Computed values

[r2SCAN+rVV10] C13H14N2O [P-1, #2]: per-atom electron population of the occupied N(2p) states = 3.5, occupied N 2p band center relative to the valence band maximum = -4.63 eV
[DFT-r2SCAN] Hf3 Pd1 Rh2 [P4/mmm, #123]: E_f = -0.79 eV/atom
[DFT-r2SCAN] Ag1 Ba2 F1 O2 [R-3m, #166]: energy separation between the two highest valence bands = 0.01 eV
[r2SCAN+rVV10] elpasolite Cs2NaScBr6: average QTAIM atomic volume of Cs = 38.9 Å3, average QTAIM atomic volume of Na = 8.9 Å3, average QTAIM atomic volume of Sc = 10.2 Å3, average QTAIM atomic volume of Br = 39.0 Å3
[DFT-HSE06] Cl1 K4 O12 [Im-3, #204]: calculated smallest valence-to-conduction band separation at the same k-point = 1.53 eV
[DFT-r2SCAN] Mg2 Nb2 O7 [P-1, #2]: ⟨q_Bader⟩(Mg) = 1.77 e, ⟨q_Bader⟩(Nb) = 2.82 e, ⟨q_Bader⟩(O) = -1.31 e
[DFT-r2SCAN] RbKCdPb [Ama2]: average QTAIM atomic volume of Rb = 34.1 Å3, average QTAIM atomic volume of K = 27.8 Å3, average QTAIM atomic volume of Cd = 42.0 Å3, average QTAIM atomic volume of Pb = 60.1 Å3
[DFT-r2SCAN] WRhPt4 [Pmmm]: optical absorption per unit volume of a small spherical particle in water between 400 and 700 nm = 8.5 μm²/μm³, optical absorption per unit volume of a small spherical particle in water between 700 and 1350 nm = 2.5 μm²/μm³
[DFT-r2SCAN] Cd1 F6 Ga1 Rb1 [Imma, #74]: per-atom electron population of the occupied Rb(4p) states = 6.0, occupied Rb 4p band center relative to the valence band maximum = -7.03 eV, per-atom electron population of the occupied Cd(4d) states = 10, occupied Cd 4d band center relative to the valence band maximum = -4.84 eV, per-atom electron population of the occupied Ga(4s) states = 0.4, occupied Ga 4s band center relative to the valence band maximum = -5.52 eV
[DFT-HSE06] Ag1 Ba1 Ce1 Se3 [Cmcm, #63]: calculated band gap = 2.22 eV
[DFT-r2SCAN] Fe2 Hf1 Zr1 [Fm-3m, #225]: minimum Hf–Fe interatomic distance = 2.74 Å, minimum Zr–Fe interatomic distance = 2.74 Å
[DFT-r2SCAN] Au5 Mn1 Sb1 [P4/mmm, #123]: Fermi-level DOS including spin-orbit effects = 0.42 per eV per atom